Calculated properties

Calculations on Li₂Bi₂O₂SSe in P4mm with r2SCAN meta-GGA (remark: doubtful: it includes the strain energy of another functional's geometry) yield an enthalpy of formation of -1.21 eV/atom.
With r2SCAN+rVV10, we obtain for Ba₂Cu intermetallic in C2/m a mean atomic volume of 39.1 Å3/atom.
With r2SCAN+SOC, we obtain for the tin bismuth telluride Sn₂Bi₂Te₅ in Cm an enthalpy of formation of -0.19 eV/atom.
With MACE-MPA-0+D3(BJ) (machine-learned potential), we obtain for the potassium magnesium antimonide KMg₄Sb₃ in R3̄m ((0001)-plane biaxial strain: +2%) a softest optical mode frequency at q = 0 (negative if unstable) of 49.52 cm-1.
Calculations on SnCN₂ in P6₃/mmc with optB88-vdW yield a calculated energy gap of 0.00 eV.
With SevenNet-0 (machine-learned potential), we obtain for the iron iridium rhodium germanide FeIrRhGe in F4̄3m a softest optical mode frequency at q = 0 (negative if unstable) of -26.02 cm-1.
Calculations on CsInS2 in R-3m with vdW-DF2 (remark: without LO-TO splitting) yield a highest-frequency Γ mode without LO–TO splitting of 247 cm-1.
With r2SCAN meta-GGA, we obtain for the magnesium hafnium indium carbide MgHf₄InC₂ in P6̄m2 a calculated energy gap of 0.00 eV.